Computed values

| Formula | Case | Method | Remark | Result |
|---|---|---|---|---|
| gaseous GeCl3(NC4H8) | name: trichloro(pyrrolidino)germane | binary-encounter-Bethe (BEB) theory on G0W0 levels//ωB97X-D3(BJ) | this method missed its lab check | maximum total electron-impact ionization cross section 25.9 Å² |
| monoclinic HfO2(001) sandwiched between TaC(001) electrodes | O vacancy (2.1 Å into the monoclinic HfO2(001) from the electrode's outer plane; nearest its centre are Hf at 1.8 Å, Ta at 2.2 Å and Hf at 2.2 Å) in a stack | PBEsol on r2SCAN geometries | atoms' shifts narrowly missed their lab check; one small model of the interface; the stack has a lower, rebuilt form; atoms move off their sites | defect-induced initial-state C 1s binding-energy shift for one atom 2.8 Å from the defect center (lower-valued of 2 site types at that distance) 0.13 eV; defect-induced C 1s BE shift without final-state effects (one atom 2.8 Å from the defect center, higher signed value of the 2 site types there) 0.34 eV; defect-induced initial-state O 1s core-level shift for one atom 3.1 Å from the defect center 0.23 eV; defect-induced initial-state C 1s core-level shift for one atom 3.2 Å from the defect center 0.10 eV; defect-induced initial-state C 1s core-level shift for one atom 3.3 Å from the defect center -0.33 eV; defect-induced initial-state O 1s core-level shift for one atom 3.4 Å from the defect center -0.16 eV |
| monoclinic HfO2, space group P21/c, with Mg on 3.12% and Mo on 3.12% of cation sites | stress-free, one quasi-random Hf30MgMoO64 cell | r2SCAN+rVV10 | not checked against measurements | min(apc, bpc, cpc) 5.082 Å; middle pseudocubic lattice parameter 5.172 Å; longest pseudocubic axis 5.253 Å |
| B_Si at the coincidence interface of tetragonal MoSi2(110) with elemental Ru(0001) | substituting for Si 1.1 Å from the interface plane, one solute atom per 1.24 nm², matched at 7:19 surface cells, rotated by 4.2°, Ru strained by 1.6% and 1.3% | r²SCAN | not checked against measurements; an idealized interface, with no sites tried inside the Ru | E_seg vs. substitutional solute in bulk MoSi2 (E_seg < 0: segregation favored) -0.10 eV |